low quartz (silicon(IV) oxide), Al–vacancy complex (Al_Si–V_O), charge 0, spin 1/2, about C1 symmetry, nucleus: O with 2 Si at 1.60 to 1.62 Å, 1.6 Å from the atom with the most spin, the lower in isotropic coupling's size of 2 such | DD-PBE0 on HSE06 geometries (remark: this charge is never the stable one) | isotropic ¹⁷O HFCC: -39.9 MHz | anisotropic ¹⁷O hyperfine coupling constant b (A∥ = a + 2b): -11.8 MHz | ¹⁷O quadrupolar coupling constant CQ: -5.46 MHz | Voronoi spin population of the atom: 0.068 electrons